Computed values

Task: estimate the r²SCAN result for Cr3S4 (R-3).
Answer: calculated E_g 0.00 eV